First-principles data

Compound; System; Theory; Remark; Axial ⁹¹Zr hyperfine coupling b (A∥ = a + 2b) [MHz]
m-zirconia; substitutional chromium on the zirconium site, charge +1, spin 1/2, about C1 symmetry, nucleus: Zr with 7 O at 2.03 to 2.30 Å, 3.13 Å from the atom with the most spin; r²SCAN on HSE06 geometries; "hardly checked against measurements for such a metal; the isotropic part lacks core polarization; in a test radical the isotropic part was over 25% off the all-electron value"; -1.95